When magnesium aluminium oxide spinel is calculated with DFT (PBEsol), the shear modulus is 98 GPa and the Young's modulus is 251 GPa. In experiments on MgAl2O4 (Fd-3m), the shear modulus is 108 GPa (spinel, single crystal, 298 K, Hill average from single-crystal elastic constants) and the Young's modulus is 260 GPa (ceramic).

We ran r2SCAN+U+rVV10 on triclinic Sr7MnTaW7O32 (#1) and found that its shear modulus is 32 GPa and its Young's modulus is 83 GPa.

When hexagonal V3Se4 (#176) is calculated with DFT (PBEsol), the shear modulus is 45 GPa and the Young's modulus is 115 GPa.

We ran r2SCAN meta-GGA on monoclinic NiCu31Ge4 (#6) and found that its shear modulus is 49 GPa and its Young's modulus is 132 GPa.

When orthorhombic Mo5InB5 (#65) is calculated with r2SCAN meta-GGA, the shear modulus is 142 GPa and the Young's modulus is 356 GPa.

When tetragonal ZnBeSc(PO4)F4 (#119) is calculated with r2SCAN meta-GGA, the shear modulus is 53 GPa and the Young's modulus is 142 GPa.

When tetragonal RbSc4FeIrTe2 (#123) is calculated with r2SCAN meta-GGA, the shear modulus is 22 GPa and the Young's modulus is 56 GPa.

When triclinic Al2O3 (aluminum(III) oxide) (#2) is calculated with r2SCAN meta-GGA, the shear modulus is 117 GPa and the Young's modulus is 293 GPa. In the lab, Al2O3 (phase not stated) shows a shear modulus of 154 GPa (296 K, fiber, 20 um diameter) and a Young's modulus of 400 GPa (platelets).

When tetragonal Sc2Ru (#139) is calculated with r2SCAN meta-GGA, the shear modulus is 50 GPa and the Young's modulus is 125 GPa.

We ran r2SCAN+U on rhombohedral NiPtO3 (#161) and found that its shear modulus is 97 GPa and its Young's modulus is 254 GPa.

When triclinic Rb3MnRh2Hf4O14 (#2) is calculated with r2SCAN meta-GGA, the shear modulus is 27 GPa and the Young's modulus is 72 GPa.

We ran r2SCAN meta-GGA on monoclinic Li3Hf9Ni3Pd5PtAl3Sn6 (#8) and found that its shear modulus is 74 GPa and its Young's modulus is 187 GPa.

When Cu3WO6 (Pa-3) is calculated with r2SCAN+U, the shear modulus is 60 GPa and the Young's modulus is 157 GPa.

We ran r2SCAN meta-GGA on cubic ScCo3C (#221) and found that its shear modulus is 92 GPa and its Young's modulus is 236 GPa.

We ran r2SCAN+rVV10 on trigonal Rb3K3Sn2O3I4 (#164) and found that its shear modulus is 15 GPa and its Young's modulus is 36 GPa.

When tetragonal Cu2Ta2W2O11Te2 (#139) is calculated with r2SCAN meta-GGA, the shear modulus is 34 GPa and the Young's modulus is 88 GPa.